First-principles data

Q: What does RPBE//r²SCAN+rVV10 give for the reaction Al(acac)* + F* + Sn(acac)2(g) → Al(acac)2* + SnF(acac)(g) at a top Al atom (originally bonded to 5 F) on five-coordinate site of α-AlF<sub>3</sub>(01-12) (1.92 nm² cell) (remark: not checked against measurements; a state may be metastable)?
A: The reaction energy for uptake of the ligand is 1.35 eV.

Q: What does HSE06-D3(BJ)//r²SCAN+rVV10 give for the reaction Al* + F* + Hacnac(g) → Al(acnac)* + HF(g) (acnac = 4-iminopent-2-en-2-olate) at a top Al atom (originally bonded to 3 O and 3 F) on α-Al<sub>2</sub>O<sub>3</sub>(0001) slab with a fluorinated surface holding 15.3 F per nm² (1.37 nm² cell) (remark: not checked against measurements)?
A: The reaction energy for uptake of the ligand is 1.49 eV.

Q: What does r²SCAN+rVV10 give for the reaction Hf(C2H5)2* + F* + C2H6(g) → Hf(C2H5)3* + HF(g) at a top Hf atom (originally bonded to 5 F and 1 O) on non-crystalline HfO<sub>2</sub> with 6.7 F atoms per square nanometre (1.19 nm² cell) (remark: not checked against measurements; a state may be metastable; one patch of a glass that a learned potential made; the surface is metastable, as it has a lower form)?
A: The reaction energy for uptake of the ligand is 2.87 eV.